r²SCAN gives B on a lattice site of the Σ5 (210) symmetric tilt boundary with [001] tilt axis in diamond-cubic Si (substituting on the most compressed Si site, charge -1, one solute atom per 0.99 nm²) (remark: not checked against measurements; no finite-size charge correction) a segregation energy from substitutional solution in bulk silicon (negative when the solute is bound) of -0.16 eV.